Calculated properties

We ran r2SCAN+rVV10 with HSE06 band edges on a barium vacancy in orthorhombic SnZnBaS$_{4}$ in Fdd2 (site 8a at 0 0 0.5, in the growth that favours it most) (remark: further charges may be stable) and found that its charge-state +3 formation energy (E$_{F}$ at the VB maximum) is 2.36 eV. When interstitial F in RbHfF5 in Cmce (in the growth that favours it most) is calculated with r2SCAN with HSE06 band edges, the charge-state +1 formation energy (E$_{F}$ at the VB maximum) is 0.67 eV.